First-principles data

Ga5AlN5As (P3) | PBEsol | theoretical widest DOS gap near the Fermi level EF: 1.290 eV | theoretical electronic gap between occupied and empty levels: 1.290 eV
ZnIn2GeO6 (C2/m), neutral Zn vacancy, 40-atom cell, from the pure elements | OFR2 (remark: doubtful: it includes the strain energy of another functional's geometry) | E_f: 5.01 eV
intermetallic Y6PdCu5 (#65) | HSE06 | theoretical bandgap energy: 0.00 eV
strontium bismuth oxide SrBiO3 (#146) | MACE-MPA-0+D3(BJ) (machine-learned potential) | elastic stiffness c44: 37.17 GPa | νH: 0.323 | longitudinal sound velocity vl (polycrystalline): 4.371 km/s | shear sound speed (polycrystalline): 2.234 km/s | θD from the mean sound velocity: 292.2 K